Crystal & Space group & Method & VRH shear modulus G [GPa] & VRH Young's modulus [GPa] & C$_{11}$ [GPa] & C$_{12}$ [GPa] & C$_{13}$ [GPa] & C$_{33}$ [GPa] \\
\hline
CsScTe$_{2}$ & P6$_{3}$/mmc & PET-MAD-S 1.6 (machine-learned potential) & 20.11 & 49.74 & 54.29 & 16.71 & 19.42 & 64.93 \\